First-principles data

isolated slab with 6 metal-atom layers built from bulk P42/nmc HfO2 in the (101) orientation, indexed with a = 3.6 Å, b = 3.6 Å, c = 5.2 Å, (1×2) surface cell, unpassivated by r2SCAN+rVV10 (remark: not checked against measurements; it may have no barrier to the lower form; only metastable) → effective coordination number in cation layer 1 (counted from the surface, mean of both faces) 5.8, effective coordination number in cation layer 2 (counted from the surface, mean of both faces) 6.9, effective coordination number in cation layer 3 (counted from the surface, mean of both faces) 6.8